Formula; Case; Functional; Remark; Forward activation energy [eV]; Activation energy of the reverse reaction [eV]; Reaction energy [eV]
near-interface Si dangling bond backed by three Si, SiO₂ on Si(001); 0.7 Å into the Si from interface 2, total charge 0, reaction: Si-H + H2O → Si-OH + H2; RPBE; "one path at one site in one model; not checked against measurements"; 1.62; 1.77; -0.15